According to LDA, rhombohedral AlBAs₂(112̄0) surface (space group R3m, #160) (9.2 Å thick) has an ionization potential of 5.2 eV.

At the HISS+SOC level, the (101) surface of Cs2PoCl2Br4 (space group I4/mmm) (12.5 Å film) shows an ionization potential of 7.1 eV.

At the r²SCAN level, a neutral hafnium vacancy (V_Hf) in a sheet of Hf₂ZrS₂Se₄ (27-atom supercell) (remark: doubtful: the cell, or its vacuum, may be too small for this result) shows an ionization potential of 6.3 eV.

At the rMS-RPBEl level, a (010)-oriented slab of lead(IV) sulfide (thickness of about 10 Å, with substitution of the outermost Pb by Sn) shows an ionization potential of 4.3 eV.

At the HISS level, the (11-20) surface of Sr3SSe2 (space group P-3m1) (8.7 Å film) shows an ionization potential of 5.0 eV.

According to HSE06, the (10-11) surface of MgZn2N2 (space group P-3m1) (5.1 Å film) has an ionization potential of 4.2 eV.

According to r2SCAN+rVV10, an isolated sheet of rhombohedral GeBi₂Se₄ (space group R3̄m, #166) (N = 2 layers) has an ionization potential of 5.6 eV.

At the HSEsol level, a neutral Mo vacancy (next to 5 S and 1 Te) in a sheet of Mo3S5Te (27-atom cell) (remark: doubtful) shows an ionization potential of 5.3 eV.

At the r²SCAN level, the (100) surface of BaZnO2 (space group Pnma) (14.9 Å film) shows an ionization potential of 3.1 eV.

At the TASK level, an isolated sheet of rhombohedral boron monoselenide (space group R3m, #160) (N = 4 layers) shows an ionization potential of 5.2 eV.

According to PBEsol, the (110) surface of Cs2NaFeCl6 double perovskite (space group Fm-3m) (7.3 Å film) has an ionization potential of 6.0 eV.

At the r²SCAN level, tetragonal Rb₂AsOF₅(100) surface (space group I4mm, #107) (5.9 Å thick) shows an ionization potential of 6.5 eV.

According to HLE16, monoclinic ordered Cd₀.₇₅Zn₀.₂₅S₀.₇₅Se₀.₂₅(010) surface (space group Cm, #8) (8.1 Å thick) has an ionization potential of 7.6 eV.

At the LDA level, a neutral selenium vacancy (V_Se) (next to 1 Al) in a sheet of InAlSe₃ (45-atom supercell) (remark: doubtful) shows an ionization potential of 6.2 eV.

According to HSE06, rhombohedral cesium dibromoiodide(101̄0) surface (space group R3̄m, #166) (14.8 Å thick) has an ionization potential of 6.6 eV.

According to HSE06, an isolated sheet of monoclinic MgMn₂Cl₆ (space group C2/m, #12) (1-layer-thick film) (remark: not the ground state) has an ionization potential of 7.9 eV.

According to HISS, titanium-site tin (Sn_Ti) in a sheet of ordered Hf₀.₂₅Zr₀.₂₅Ti₀.₅S₂ (on 1 of 6 sublattice sites) has an ionization potential of 7.3 eV.

At the r2SCAN+D4+SOC level, hexagonal LiSrP(112̄0) surface (space group P6̄m2, #187) (10.6 Å thick) shows an ionization potential of 3.1 eV.

According to HSE06, trigonal Rb₂LiRhBr₆(112̄0) surface (space group P3̄m1, #164) (10.9 Å thick) has an ionization potential of 6.8 eV.

At the HSE06 level, the (11-20) surface of Sc2PBi (space group P63/mmc) (3.8 Å film) shows an ionization potential of 5.8 eV.

According to optB88-vdW, an isolated sheet of rhombohedral MoSSe (space group R3m, #160) (N = 2 layers) (remark: doubtful) has an ionization potential of 4.8 eV.

At the PBEsol level, ilmenite nickel(II) titanate(112̄0) surface (5.0 Å thick) (remark: not the ground state) shows an ionization potential of 5.7 eV.

According to HISS, an isolated sheet of orthorhombic InSbTe₃ (space group Pnma, #62) (1-layer-thick film) has an ionization potential of 5.4 eV.

At the HSE12s level, an isolated sheet of monoclinic TiS₂I₂ (space group C2/m, #12) (N = 2 layers) shows an ionization potential of 6.4 eV.

At the GAM level, the (11-20) surface of Al5P2AsSb2 (space group R3m) (8.2 Å film) shows an ionization potential of 5.0 eV.

According to LDA, a (10-10) film of CsBr (about 13 Å thick, with Tl for the outermost Cs) has an ionization potential of 5.9 eV.

According to r²SCAN, cubic Cs₂PoI₆(111) surface (space group Fm3̄m, #225) (6.8 Å thick) has an ionization potential of 6.1 eV.

At the vdW-DF level, an isolated sheet of triclinic InSb₃S₂Te₄ (space group P1, #1) (N = 2 layers) shows an ionization potential of 5.3 eV.

According to PBEsol+D3, an isolated sheet of monoclinic ordered Sr₀.₅Ca₀.₅I₂ (space group P2/m, #10) (N = 2 layers) has an ionization potential of 6.7 eV.

At the LDA level, orthorhombic ordered CdS₀.₆Se₀.₄(100) surface (space group Immm, #71) (7.7 Å thick) shows an ionization potential of 5.3 eV.

At the HISS level, orthorhombic scandium(III) telluride(001) surface (space group Fddd, #70) (18.2 Å thick) shows an ionization potential of 5.5 eV.

At the HSE06 level, a (010) film of Ba3SnCl2 (about 10 Å thick (on the ordered crystal's own axes), with Ca for the outermost Ba) shows an ionization potential of 3.2 eV.